{"compound": "β-Si3N4(10-10) with 4.5 surface NH2 and 4.5 surface NH species per square nanometre", "system": "reaction NH2* + H2S → SH* + NH3 (surface group's replacement), 1.32 nm² supercell", "method": "r2SCAN+rVV10", "zero-point correction to the activation barrier (from an intermediate) [eV]": 0.06, "zero-point correction to the transition-state energy (relative to the separated reactants) [eV]": 0.18, "zero-point correction to the adsorption energy before reaction [eV]": 0.06, "zero-point correction to the reaction energy (from the separated reactants to the separated products) [eV]": 0.05}
{"compound": "AlEt3 adsorbed on fluorinated wurtzite ZnO(10-10), with 11.9 F per nm²", "system": "coverage 0.75 per nm², intact", "method": "ωB97M-V//r2SCAN+rVV10", "remark": "not checked against measurements; counts from the monomer, though the vapour can be largely dimers; the surface is metastable, as it has a lower form; a bond of the surface opens", "adsorption energy (negative if bound) [eV]": -1.81}
{"compound": "homogeneous gas reaction in which Ir(CH2CHCH2)(CO)3 oxidatively adds H2O to afford IrH(CH2CHCH2)(OH)(CO)3", "method": "ωB97M-V//ωB97X-D3(BJ)", "remark": "this method missed its lab check on activation energies", "activation enthalpy at 298 K (from separated reactants, singlet path) [kJ/mol]": 187.4}
{"compound": "OH-covered a-InGaZnO4 with 6.9 OH nm⁻²", "system": "reaction O-H* + O-HfCl3* → (O)2HfCl2* + HCl (later ligand exchange; following O-H* + HfCl4 → O-HfCl3* + HCl; the grafted Hf is bonded to one O and one OH of the surface), 1.16 nm² supercell", "method": "rev-vdW-DF2//r2SCAN+rVV10", "remark": "r2SCAN+rVV10 missed its lab check on barriers; a higher saddle may lie on the way; no saddle was found; one patch of a glass that a learned potential made", "activation barrier [eV]": 1.39}
{"compound": "amorphous HfO2 film surface with an areal OH density of 6.7/nm²", "system": "(cyclopentadienyl)tris(dimethylamido)hafnium adsorbed on a full inhibitor layer of 3-hexyne (bound by hexyne + H* → C6H11*; 2.5 per nm²), surface cell area 1.19 nm²", "method": "HSE06-D3(BJ)//r2SCAN+rVV10", "remark": "not checked against measurements; one patch of a glass that a learned potential made", "molecular adsorption energy (negative if bound) [eV]": -0.80}
{"compound": "a-InGaZnO (In:Ga:Zn = 2:3:1)", "system": "In atom (neighbours O at 2.11, 2.11, 2.14, 2.17 and 2.19 Å; nearest metal Zn at 2.88 Å; 4.65 Å from the defect) at an O vacancy (charge +1; the missing O was bonded to 2 In and 1 Ga; nearest metals In at 2.3 Å, In at 2.4 Å, Ga at 2.9 Å, In at 3.0 Å and Zn at 3.4 Å)", "method": "DFT-r2SCAN", "remark": "not checked against measurements; a learned potential made the glass; it may ionize in a larger cell; this method's Ga and In couplings were 30 to 70% too small in two measured radicals; the isotropic part lacks core polarization; this form is never the stable one in HSE06", "isotropic ¹¹⁵In hyperfine coupling [MHz]": 265, "principal ¹¹⁵In hyperfine value (smallest in size) [MHz]": 265, "principal ¹¹⁵In hyperfine value (middle in size) [MHz]": 265, "principal ¹¹⁵In hyperfine value (largest in size) [MHz]": 266}
{"compound": "the gas-phase reaction S(NEtMe)2 → SH(NEtMe) + MeN=CHMe", "method": "ωB97M(2)//PBE0-D3(BJ)", "remark": "not checked against measurements", "activation enthalpy at 298 K (one step) [kJ/mol]": 380.8}
{"compound": "Al vacancy on Al/Pt-terminated fluorite PtAl2(110)", "system": "ideal bulk termination", "method": "RPBE + transition-state theory with r2SCAN vibrations", "remark": "the same calculation in r2SCAN missed its lab check on pure metals' adatoms; this ideal face wouldn't be stable in equilibrium", "log10 of the defect's own diffusion coefficient in cm²/s at 300 °C (across [-110])": -7.8, "log10 of the surface mass-transport diffusivity δD in cm³/s at 100 °C (across [-110], stoichiometric crystal)": -29.6, "log10 of the surface mass-transport diffusivity δD in cm³/s at 300 °C (across [-110], stoichiometric crystal)": -22.5, "log10 of the surface mass-transport diffusivity δD in cm³/s at 400 °C (across [-110], stoichiometric crystal)": -20.5}
{"compound": "initially bare Si0.5Ge0.5(100), with buckled dimers (p(2×2)), after adsorbing 4.9 HCl per nm²", "system": "removal of one surface atom as GeCl4(g), 1.23 nm² supercell", "method": "RPBE//r2SCAN+rVV10", "remark": "not checked against measurements; a rebuilt layer, which a real surface needn't reach; an upper bound; one random arrangement of the alloy", "removal energy (at the easiest site found, with any ligands taken from the surface) [eV]": 3.38}
{"compound": "isolated Cu adatom on Cu(111) with 0.25 ML of Ru substituted into the surface layer", "method": "transition-state theory on PBEsol", "remark": "not checked against measurements; the added element's arrangement is assumed", "rate per path of hopping in the easiest direction (25 °C) [s⁻¹]": 1.1e+10, "rate per path of hopping in the easiest direction (100 °C) [s⁻¹]": 3.3e+10, "rate per path of hopping in the easiest direction (250 °C) [s⁻¹]": 1.1e+11}
{"compound": "clean C54-TiSi2(001) slab", "system": "surface Ti atom (bonded to 8 Si, and to N of the adsorbate; 0.2 Å above the adsorbate-free surface's top heavy atom; one of 3 alike) beside reacted Ta(NMe2)5 (split into C8H24N4Ta (on Si and Ti) and C2H6N (on Ti)), areal coverage of 0.64 per square nanometer", "method": "r2SCAN ΔSCF on r2SCAN+rVV10 geometries", "remark": "its lab check passed, but had no case like this; the thin slab distorts; the surface is metastable, as it has a lower form; its calibration, in a metal, may not carry over; other products may be lower", "core-level Ti 2p3/2 binding energy (from the Fermi level, calibrated to one measured line) [eV]": 454.26}
{"compound": "gas-phase dissociative electron attachment e⁻ + SiMe3(SMe) → SiMe2(SMe)⁻ + CH3", "method": "B2GP-PLYP-D3(BJ)//ωB97X-D3(BJ)", "remark": "not checked against measurements", "thermochemical threshold energy at 0 K [eV]": 2.54}
{"compound": "reaction cyclo[C(C)CCHC(CC)CHCH]* → CCHC(CC)CHCHCC* on Ru(0001) precovered with 9.8 O per nm²", "system": "supercell area of 1.02 nm²", "method": "harmonic transition-state theory on RPBE//rev-vdW-DF2", "remark": "the layer rearranges into a higher form than its reference, and a lower one may exist", "log10 of the forward rate constant in s⁻¹ (200 °C)": 1.0, "log10 of the forward rate constant in s⁻¹ (300 °C)": 3.3, "log10 of the forward rate constant in s⁻¹ (400 °C)": 4.9}
{"compound": "an extra In atom in hydrogenated amorphous silicon nitride (SiN:H) with 20% H", "system": "charge +2, Fermi level at mid-gap, mean over cells' lowest sites", "method": "r2SCAN+rVV10 on r2SCAN geometries", "remark": "not checked against measurements; the glass is a bond-switching model; the guest binds to a flaw of the glass in some cells", "solution energy (against bulk In) [eV]": 3.02, "solution energy (against a free In atom) [eV]": 0.38}
{"compound": "a free-standing (001) film of 2 cation layers cut from θ (C2/m) Al2O3", "system": "indexed on a 11.8 × 2.9 × 5.6 Å cell, bare", "method": "HSE06 on r2SCAN+rVV10 geometries", "remark": "not checked against measurements", "energy of the crystal that it was cut from relative to the bulk α (corundum, R-3c) phase [meV per cation]": 44.9}
{"compound": "bare Rh(111) slab", "system": "C atom (bonded to H and 2 C) of intact adsorbed MgCp2, areal coverage of 1.01 per square nanometer", "method": "PBEsol ΔSCF on r2SCAN+rVV10 geometries", "remark": "its lab check passed, but had no case like this; partly dissociated, with a bond stretched by over 18%; at best metastable, as a reacted form is lower", "core-level C 1s binding energy (from the Fermi level, calibrated to one measured line) [eV]": 284.02}
{"compound": "[SiO(C2H5O2)(OH)2]- (solvent: water)", "system": "tetrahedral, singlet, ligand bound by 1 alcohol O, protonated at alcohol O; ligand, in any protonation state: ethylene glycol", "method": "B3LYP-D4/C-PCM with no outer waters", "highest harmonic wavenumber [cm-1]": 3817}
{"compound": "zinc-blende gallium(III) arsenide", "system": "Al_i, defect charge +3, concentration 1e20 cm⁻³, carrier-phonon scattering not included", "method": "PBEsol (partly with r2SCAN force constants) + T-matrix and Boltzmann transport", "remark": "the same calculation in r2SCAN missed its lab check on dopants that give free carriers; the defect's scattering is probably a little low", "lattice thermal conductivity at 300 K (with only the defect's force-constant change, as if it had no mass) [W/(m K)]": 22.9}
{"compound": "one Al adatom on free-standing graphene with a H-saturated four-atom hole (one C and its three neighbours removed), one H per each of 6 edge atoms", "method": "RPBE on r2SCAN+rVV10 geometries", "remark": "not checked against measurements", "barrier to pass through the sheet from where it lands [eV]": 1.28}
{"compound": "polar o-Hf0.5Zr0.5O2 with 6.25% of the cations replaced by Ce", "system": "(111) thin film under -3% biaxial strain, one quasirandom Hf15Zr15Ce2O64 supercell", "method": "DFT-PBEsol", "remark": "not checked against measurements", "mean static permittivity (at fixed strain)": 24.7, "static permittivity normal to the film (at fixed strain)": 26.6, "mean optical permittivity": 5.51, "static permittivity along the long axis a (at fixed strain)": 21.0, "static permittivity along b (at fixed strain)": 25.9, "static permittivity along the polar axis c (at fixed strain)": 27.2}
{"compound": "bare Mo(110) slab", "system": "C atom (in C2H6N; bonded to 3 H and N; one of 2 alike) of reacted Mo(NtBu)2(NMe2)2 (split into C10H24MoN3 (on Mo) and C2H6N (on Mo)), areal coverage of 0.65 per square nanometer", "method": "RPBE ΔSCF on r2SCAN+rVV10 geometries", "remark": "not checked against measurements; other products may be lower", "core-level C 1s binding-energy shift (relative to C bonded to 3 H and N in gaseous Mo(NtBu)2(NMe2)2, after adding the adsorbate-free surface's work function) [eV]": -0.78}
{"compound": "a-InGaZnO (In:Ga:Zn = 1:1:4)", "system": "Zn atom (neighbours O at 1.94, 1.98 and 2.01 Å; H at 1.62 Å; nearest metal Zn at 2.88 Å; 1.62 Å from the defect) at an O vacancy holding one H (charge -1; as H on metal; the missing O was bonded to 1 In and 3 Zn; nearest metals Zn at 1.6 Å, Zn at 1.8 Å, In at 2.0 Å, Zn at 2.1 Å and Zn at 3.5 Å)", "method": "DFT-r2SCAN", "remark": "such values missed their lab check; a learned potential made the glass; it may ionize in a larger cell; metals trap two of the electrons, and in HSE06 such forms are almost never as stable as charge +1", "quadrupole coupling C_Q of ⁶⁷Zn [MHz]": 15.1, "field-gradient asymmetry η": 0.52}
{"compound": "amorphous SiO2 with 4.1 OH per nm²", "system": "reaction O-H* + SiH3Cl → O-SiH2Cl* + H2, 1.45 nm² cell, gas at 10 Pa", "method": "transition-state theory on rev-vdW-DF2//r2SCAN+rVV10", "remark": "this method missed its lab check on sticking probabilities; one patch of a glass that a learned potential made; the slab has a lower form; with estimated vibrations", "log10 of the net rate per site in s⁻¹, ignoring competing reactions (150 °C)": -8.1, "log10 of the net rate per site in s⁻¹, ignoring competing reactions (250 °C)": -6.5, "log10 of the net rate per site in s⁻¹, ignoring competing reactions (350 °C)": -5.3, "log10 of the net rate per site in s⁻¹, ignoring competing reactions (450 °C)": -4.5}
{"compound": "isolated neutral Pd–La diatomic system", "system": "lowest-lying electronic state obtained", "method": "scalar-relativistic r2SCAN", "energy of the next electron configuration found above the lowest (0.35 Å apart) [eV]": 0.98, "energy of the next electron configuration found above the lowest (0.45 Å apart) [eV]": 0.26, "energy of the next electron configuration found above the lowest (0.6 Å apart) [eV]": 0.62, "energy of the next electron configuration found above the lowest (0.7 Å apart) [eV]": 0.02, "energy of the next electron configuration found above the lowest (0.8 Å apart) [eV]": 0.04, "energy of the next electron configuration found above the lowest (0.9 Å apart) [eV]": 0.08}